According to rev-vdW-DF2, the reaction of CoH(PF3)4(g) with 2 O2(g) to give Co(s), 4 POF3(g) and 1/2 H2(g) (remark: this method missed its lab check, putting depositions too far uphill) has an electronic reaction energy of -8.99 eV, a reaction free energy with each gas at 1 bar (200 °C) of -9.85 eV, a reaction free energy with each gas at 1 bar (300 °C) of -10.03 eV and a reaction free energy with each gas at 1 bar (400 °C) of -10.19 eV.

According to r2SCAN+rVV10//rev-vdW-DF2, the reaction Ti(C6H6)2(g) + 2 SiH3N(CH3)2(g) → TiSi2(s) + C6H6(g) + 2 CH3NCH2(g) + 3 C2H2(g) + 4 H2(g) (remark: this method missed its lab check, putting depositions too far uphill) has an electronic reaction energy of 8.92 eV, a reaction free energy with each gas at 1 bar (200 °C) of 3.53 eV, a reaction free energy with each gas at 1 bar (300 °C) of 2.56 eV and a reaction free energy with each gas at 1 bar (400 °C) of 1.58 eV.

According to r2SCAN+rVV10//rev-vdW-DF2, the reaction Ir(EtCp)(chd)(g) + 9/2 CH3OH(g) → Ir(s) + 13/2 C2H4(g) + 9/2 HCHO(g) (chd: 1,3-cyclohexadiene) (remark: this method missed its lab check, putting depositions too far uphill) has an electronic reaction energy of 7.10 eV, a reaction free energy with each gas at 1 bar (200 °C) of 1.92 eV, a reaction free energy with each gas at 1 bar (300 °C) of 1.01 eV and a reaction free energy with each gas at 1 bar (400 °C) of 0.10 eV.

At the r2SCAN+rVV10//rev-vdW-DF2 level, the reaction 3 Pt(s) + Zn(C2H5)2(g) → Pt3Zn(s) + 3/2 C(s) + 5/2 CH4(g) (remark: this method missed its lab check, putting depositions too far uphill) shows an electronic reaction energy of -3.92 eV, a reaction free energy with each gas at 1 bar (200 °C) of -4.68 eV, a reaction free energy with each gas at 1 bar (300 °C) of -4.82 eV and a reaction free energy with each gas at 1 bar (400 °C) of -4.96 eV.

According to RPBE//rev-vdW-DF2, the net reaction W(CH3)6(gas) + 3 CH3CH2OH(gas) → W(solid) + 3 CH3CHO(gas) + 6 CH4(gas) (remark: this method missed its lab check, putting depositions too far uphill) has an electronic reaction energy of -5.49 eV, a reaction free energy with each gas at 1 bar (200 °C) of -9.06 eV, a reaction free energy with each gas at 1 bar (300 °C) of -9.72 eV and a reaction free energy with each gas at 1 bar (400 °C) of -10.37 eV.

According to rev-vdW-DF2, the reaction 2 Al(CH3)3(g) + 1/2 [NiCl2]2(g) → Ni(s) + 2 Al(CH3)2Cl(g) + 2 CH3(g) (remark: this method missed its lab check, putting depositions too far uphill) has an electronic reaction energy of 0.30 eV, a reaction free energy with each gas at 1 bar (200 °C) of -0.72 eV, a reaction free energy with each gas at 1 bar (300 °C) of -0.90 eV and a reaction free energy with each gas at 1 bar (400 °C) of -1.08 eV.

At the optB88-vdW//rev-vdW-DF2 level, the reaction Cu(hfac)2(g) + Al(CH3)3(g) → CuAl(s) + 7/4 Hhfac(g) + 3/4 CH3CCH(g) + 3/2 CH3F(g) + 1/2 CO(g) (Hhfac: hexafluoroacetylacetone (enol), hfac: hexafluoroacetylacetonate) (remark: this method missed its lab check, putting depositions too far uphill) shows an electronic reaction energy of 0.99 eV, a reaction free energy with each gas at 1 bar (200 °C) of -0.78 eV, a reaction free energy with each gas at 1 bar (300 °C) of -1.13 eV and a reaction free energy with each gas at 1 bar (400 °C) of -1.48 eV.

At the r2SCAN+rVV10//rev-vdW-DF2 level, the reaction Co(tmeda)Cl2(g) + 5/2 Al(CH3)2Cl(g) → CoAl(s) + 3/2 AlCl3(g) + 9/2 C2H2(g) + 2 HCN(g) + 10 H2(g) (tmeda: tetramethylethylenediamine) (remark: this method missed its lab check, putting depositions too far uphill) shows an electronic reaction energy of 17.94 eV, a reaction free energy with each gas at 1 bar (200 °C) of 6.53 eV, a reaction free energy with each gas at 1 bar (300 °C) of 4.67 eV and a reaction free energy with each gas at 1 bar (400 °C) of 2.78 eV.

At the optB88-vdW//rev-vdW-DF2 level, the reaction Co(Me-amd)2(g) + 2 SiH3CH3(g) → CoSi2(s) + 2 CH3CHNCH3(g) + C2H4(g) + 2 HCN(g) + 5 H2(g) (Me-amd: N,N'-dimethylacetamidinate) (remark: this method missed its lab check, putting depositions too far uphill) shows an electronic reaction energy of 3.01 eV, a reaction free energy with each gas at 1 bar (200 °C) of -1.96 eV, a reaction free energy with each gas at 1 bar (300 °C) of -2.82 eV and a reaction free energy with each gas at 1 bar (400 °C) of -3.70 eV.

At the rev-vdW-DF2 level, the reaction Ti(CH3CH(CH3)O)4(g) + 5 AlH(CH3)2(g) → TiAl(s) + 4 Al(CH3CH(CH3)O)(CH3)2(g) + 3/2 H2(g) + 2 CH4(g) (remark: this method missed its lab check, putting depositions too far uphill) shows an electronic reaction energy of -3.61 eV, a reaction free energy with each gas at 1 bar (200 °C) of -3.75 eV, a reaction free energy with each gas at 1 bar (300 °C) of -3.85 eV and a reaction free energy with each gas at 1 bar (400 °C) of -3.93 eV.

According to RPBE//rev-vdW-DF2, the reaction Rh(C2H4)2Cp(g) + 49/6 O3(g) → Rh(s) + 9 CO2(g) + 13/2 H2O(g) (remark: this method missed its lab check, putting depositions too far uphill) has an electronic reaction energy of -63.11 eV, a reaction free energy with each gas at 1 bar (200 °C) of -66.82 eV, a reaction free energy with each gas at 1 bar (300 °C) of -67.68 eV and a reaction free energy with each gas at 1 bar (400 °C) of -68.52 eV.

At the rev-vdW-DF2 level, the reaction 1/4 [Al(N(CH3)2)3]2(g) + Cu(P(CH3)3)Cp(g) → Cu(s) + 1/2 Al(N(CH3)2)2Cp(g) + 1/2 CpH(g) + P(CH3)3(g) + 1/2 CH3NCH2(g) (remark: this method missed its lab check, putting depositions too far uphill) shows an electronic reaction energy of 0.80 eV, a reaction free energy with each gas at 1 bar (200 °C) of -0.24 eV, a reaction free energy with each gas at 1 bar (300 °C) of -0.43 eV and a reaction free energy with each gas at 1 bar (400 °C) of -0.61 eV.

According to r2SCAN+rVV10//rev-vdW-DF2, the reaction Ru(C6H6)(chd)(g) + 8 O3(g) → Ru(s) + 12 CO2(g) + 7 H2(g) (chd: 1,3-cyclohexadiene) (remark: this method missed its lab check, putting depositions too far uphill) has an electronic reaction energy of -61.58 eV, a reaction free energy with each gas at 1 bar (200 °C) of -68.53 eV, a reaction free energy with each gas at 1 bar (300 °C) of -69.80 eV and a reaction free energy with each gas at 1 bar (400 °C) of -71.08 eV.

According to r2SCAN+rVV10//rev-vdW-DF2, the MoOCl4/SiHCl3 process 5 MoOCl4 (gas) + 32 SiHCl3 (gas) -> Mo5Si3 (solid) + 29 SiCl4 (gas) + 11 H2 (gas) + 5 H2O (gas) (remark: this method missed its lab check, putting depositions too far uphill) has an electronic reaction energy of -15.60 eV, a reaction free energy with each gas at 1 bar (200 °C) of -17.12 eV, a reaction free energy with each gas at 1 bar (300 °C) of -17.49 eV and a reaction free energy with each gas at 1 bar (400 °C) of -17.85 eV.

At the optB88-vdW//rev-vdW-DF2 level, the reaction 3 Rh(acac)3(g) + 4/3 Si3H8(g) → Rh3Si4(s) + 9 CH3CCH(g) + 9 CH2CO(g) + 5/6 H2(g) + 9 H2O(g) (acac: acetylacetonate) (remark: this method missed its lab check, putting depositions too far uphill) shows an electronic reaction energy of 23.26 eV, a reaction free energy with each gas at 1 bar (200 °C) of 3.07 eV, a reaction free energy with each gas at 1 bar (300 °C) of -0.79 eV and a reaction free energy with each gas at 1 bar (400 °C) of -4.62 eV.

According to r2SCAN+rVV10//rev-vdW-DF2, the reaction MoCp2Cl2(g) + 2 Al(CH3)3(g) → Mo(s) + 2 Al(CH3)2Cl(g) + 2 CpH(g) + 1/2 CH3CCH(g) + 1/2 CH4(g) (remark: this method missed its lab check, putting depositions too far uphill) has an electronic reaction energy of 0.11 eV, a reaction free energy with each gas at 1 bar (200 °C) of -1.51 eV, a reaction free energy with each gas at 1 bar (300 °C) of -1.82 eV and a reaction free energy with each gas at 1 bar (400 °C) of -2.13 eV.

According to r2SCAN+rVV10//rev-vdW-DF2, the reaction Al(CH3)3(g) + RuO4(g) → RuAl(s) + 3 CO(g) + 9/2 H2(g) + 1/2 O2(g) (remark: this method missed its lab check, putting depositions too far uphill) has an electronic reaction energy of 0.93 eV, a reaction free energy with each gas at 1 bar (200 °C) of -3.45 eV, a reaction free energy with each gas at 1 bar (300 °C) of -4.18 eV and a reaction free energy with each gas at 1 bar (400 °C) of -4.92 eV.

According to RPBE//rev-vdW-DF2, the reaction 7 AlH3(N(CH3)3)(g) + ZrCl4(g) → ZrAl3(s) + 4 AlH2Cl(g) + 7 N(CH3)3(g) + 13/2 H2(g) (remark: this method missed its lab check, putting depositions too far uphill) has an electronic reaction energy of 1.32 eV, a reaction free energy with each gas at 1 bar (200 °C) of -5.16 eV, a reaction free energy with each gas at 1 bar (300 °C) of -6.39 eV and a reaction free energy with each gas at 1 bar (400 °C) of -7.62 eV.

At the optB88-vdW//rev-vdW-DF2 level, the reaction Sc(Me-amd)Cp2(g) + SiH4(g) → ScSi(s) + 5/2 CpH(g) + 3/2 HCN(g) + 13/4 H2(g) + 1/4 N2(g) (Me-amd: N,N'-dimethylacetamidinate) (remark: this method missed its lab check, putting depositions too far uphill) shows an electronic reaction energy of 5.98 eV, a reaction free energy with each gas at 1 bar (200 °C) of 1.82 eV, a reaction free energy with each gas at 1 bar (300 °C) of 1.07 eV and a reaction free energy with each gas at 1 bar (400 °C) of 0.34 eV.

According to optB88-vdW//rev-vdW-DF2, the formation of solid Ti5Si4 via 5 TiI4(g) + 4 SiCl4(g) + 18 H2(g) → Ti5Si4(s) + 16 HCl(g) + 20 HI(g) (remark: this method missed its lab check, putting depositions too far uphill) has an electronic reaction energy of 29.39 eV, a reaction free energy with each gas at 1 bar (200 °C) of 22.18 eV, a reaction free energy with each gas at 1 bar (300 °C) of 20.79 eV and a reaction free energy with each gas at 1 bar (400 °C) of 19.42 eV.

According to r2SCAN+rVV10//rev-vdW-DF2, the reaction MoBr4(g) + NH3(g) → MoN(s) + 1/2 Br2(g) + 3 HBr(g) (remark: this method missed its lab check, putting depositions too far uphill) has an electronic reaction energy of 1.57 eV, a reaction free energy with each gas at 1 bar (200 °C) of 0.54 eV, a reaction free energy with each gas at 1 bar (300 °C) of 0.40 eV and a reaction free energy with each gas at 1 bar (400 °C) of 0.25 eV.

According to optB88-vdW//rev-vdW-DF2, the reaction HfI4(g) + 1/2 Si2Cl6(g) + 7/2 H2(g) → HfSi(s) + 3 HCl(g) + 4 HI(g) (remark: this method missed its lab check, putting depositions too far uphill) has an electronic reaction energy of 6.04 eV, a reaction free energy with each gas at 1 bar (200 °C) of 4.54 eV, a reaction free energy with each gas at 1 bar (300 °C) of 4.25 eV and a reaction free energy with each gas at 1 bar (400 °C) of 3.96 eV.

According to optB88-vdW//rev-vdW-DF2, the reaction Ni(CH2CHCH2)Cp(g) + 5/2 SiH2Cl2(g) → NiSi2(s) + CpH(g) + 1/2 SiCl2(g) + 3/2 C2H2(g) + H2(g) + 4 HCl(g) (remark: this method missed its lab check, putting depositions too far uphill) has an electronic reaction energy of 5.69 eV, a reaction free energy with each gas at 1 bar (200 °C) of 2.48 eV, a reaction free energy with each gas at 1 bar (300 °C) of 1.89 eV and a reaction free energy with each gas at 1 bar (400 °C) of 1.29 eV.

According to r2SCAN+rVV10//rev-vdW-DF2, the reaction Pt(acac)2(g) → Pt(s) + 3 C2H4(g) + 4 CO(g) + H2(g) (acac: acetylacetonate) (remark: this method missed its lab check, putting depositions too far uphill) has an electronic reaction energy of 6.39 eV, a reaction free energy with each gas at 1 bar (200 °C) of 0.45 eV, a reaction free energy with each gas at 1 bar (300 °C) of -0.63 eV and a reaction free energy with each gas at 1 bar (400 °C) of -1.71 eV.